DFT results

[rev-vdW-DF2//r2SCAN+rVV10] initially bare ZrN(100), after adsorbing 2.4 I per nm², reaction HI(g) → I(surface) + 1/2 H2(g), 0.84 nm² cell (remark: not checked against measurements): avg. reaction energy, zero to current coverage = -2.34 eV